Simulation summary

At the r²SCAN with semicore states level, an O atom (bonded to 4 In at 2.11 to 2.27 Å) in amorphous indium zinc oxide with an atomic In:Zn ratio of 2:1 (defect-free quenched configuration #6) (remark: such values missed their lab check; a learned potential made the glass) shows a quadrupole coupling C_Q of ¹⁷O of 0.78 MHz.
According to r²SCAN with semicore states, an O atom (bonded to 2 Ga and 1 Zn at 1.81 to 1.95 Å) in amorphous Ga-Zn oxide (Ga:Zn = 1:1) (defect-free, quenched sample 8) (remark: such values missed their lab check; a learned potential made the glass) has a quadrupole coupling C_Q of ¹⁷O of 5.77 MHz.
At the DFT (r2SCAN) level, an O atom (bonded to 1 Ga and 2 Zn; 3.73 Å from the defect) at interstitial H (charge -1; as a hydroxyl; nearest metals Zn at 2.4 Å, Zn at 2.4 Å, Zn at 2.4 Å, Zn at 2.7 Å and Ga at 2.9 Å) in amorphous Ga-Zn oxide (Ga:Zn = 1:2) (remark: such values missed their lab check; a learned potential made the glass; it may ionize in a larger cell; metals trap two of the electrons, and in HSE06 such forms are almost never as stable as charge +1; includes a lasting rearrangement of the glass) shows a quadrupole coupling C_Q of ¹⁷O of -4.43 MHz and a field-gradient asymmetry η of 0.88.
According to r²SCAN with semicore states, an O atom (bonded to 1 In, 1 Ga and 2 Zn at 1.96 to 2.13 Å) in In-Ga-Zn oxide (amorphous, 1:3:6 metal atomic ratio) (defect-free quenched configuration #5) (remark: such values missed their lab check; a learned potential made the glass) has a quadrupole coupling C_Q of ¹⁷O of 2.19 MHz.
At the LAK on r²SCAN geometries level, an O atom (bonded to 2 Ga and 1 Zn; 2.56 Å from the defect) at an O vacancy with one H 2.2 Å away (charge -1; as H on metal; the missing O was bonded to 2 Ga and 1 Zn; the metals nearest to the vacant site are Ga at 1.6 Å, Ga at 1.7 Å, Zn at 2.4 Å, Ga at 3.0 Å and Ga at 3.1 Å) in amorphous gallium zinc oxide with an atomic Ga:Zn ratio of 5:1 (remark: such values missed their lab check; a learned potential made the glass; metals trap two of the electrons; the sign means little, as η is near 1) shows a quadrupole coupling C_Q of ¹⁷O of -3.88 MHz.
According to HSE06 on r²SCAN geometries, an O atom (bonded to 1 In, 1 Ga and 2 Zn; 2.87 Å from the defect) at an O vacancy holding one H (charge -1; as H on metal; the missing O was bonded to 1 In, 1 Ga and 2 Zn; nearest metals Ga at 1.7 Å, Zn at 1.9 Å, In at 2.1 Å, Zn at 2.2 Å and Zn at 3.4 Å) in amorphous InGaZnO$_{4}$ generated with a cooling rate of 270 K/ps (remark: such values missed their lab check; a learned potential made the glass; metals trap two of the electrons, and in HSE06 such forms are almost never as stable as charge +1) has a quadrupole coupling C_Q of ¹⁷O of 3.36 MHz.
At the LAK on r²SCAN geometries level, an O atom (bonded to 1 In and 3 Zn; 3.95 Å from the defect) at an O vacancy (charge 0; the missing O was bonded to 2 In and 2 Zn; nearest metals Zn at 1.7 Å, In at 1.9 Å, In at 2.3 Å, Zn at 2.3 Å and Zn at 2.9 Å) in amorphous indium zinc oxide with an atomic In:Zn ratio of 1:5 (remark: such values missed their lab check; a learned potential made the glass; it may ionize in a larger cell) shows a quadrupole coupling C_Q of ¹⁷O of 3.01 MHz.
At the HSE06 on r²SCAN geometries level, an O atom (bonded to 3 In and 1 Ga; 3.58 Å from the defect) at an O vacancy (charge +2; the missing O was bonded to 1 In and 2 Ga; nearest metals Ga at 2.1 Å, Ga at 2.2 Å, In at 2.3 Å, Ga at 3.2 Å and In at 3.5 Å) in amorphous indium gallium oxide with an atomic In:Ga ratio of 2:1 (remark: such values missed their lab check; a learned potential made the glass) shows a quadrupole coupling C_Q of ¹⁷O of -3.47 MHz.
At the HSE06 on r²SCAN geometries level, an O atom (bonded to 1 In, 1 Ga and 2 Zn; 3.30 Å from the defect) at an O vacancy (charge 0; the missing O was bonded to 1 In, 1 Ga and 1 Zn; nearest metals Ga at 1.7 Å, Zn at 1.7 Å, In at 2.9 Å, Ga at 3.1 Å and Ga at 3.2 Å) in In-Ga-Zn oxide (amorphous, 1:2:1 metal atomic ratio) (remark: such values missed their lab check; a learned potential made the glass; includes a lasting rearrangement of the glass) shows a quadrupole coupling C_Q of ¹⁷O of 2.56 MHz.
At the LAK on r²SCAN geometries level, an O atom (bonded to 1 In and 2 Ga; 2.65 Å from the defect) at interstitial H (charge -1; as a hydroxyl; nearest metals Ga at 2.3 Å, Ga at 2.5 Å, In at 2.6 Å, In at 3.1 Å and In at 3.2 Å) in amorphous In-Ga-Zn oxide (In:Ga:Zn = 3:2:1) (remark: such values missed their lab check; a learned potential made the glass; metals trap two of the electrons, and in HSE06 such forms are almost never as stable as charge +1; includes a lasting rearrangement of the glass) shows a quadrupole coupling C_Q of ¹⁷O of 5.12 MHz.
According to r²SCAN with semicore states, an O atom (bonded to 3 Ga at 1.86 to 1.88 Å) (the higher in coupling of 2 such) in In-Ga-Zn oxide (amorphous, 1:4:1 metal atomic ratio) (defect-free quenched configuration #4) (remark: such values missed their lab check; a learned potential made the glass) has a quadrupole coupling C_Q of ¹⁷O of 6.49 MHz.
At the LAK on r²SCAN geometries level, an O atom (bonded to 2 Ga; 3.71 Å from the defect) at an O vacancy holding one H (charge +1; as H on metal; the missing O was bonded to 3 Ga; nearest metals Ga at 1.7 Å, Ga at 2.1 Å, Ga at 2.3 Å, Ga at 3.3 Å and Ga at 3.3 Å) in amorphous Ga$_{2}$O$_{3}$ (remark: such values missed their lab check; a learned potential made the glass) shows a quadrupole coupling C_Q of ¹⁷O of 5.61 MHz.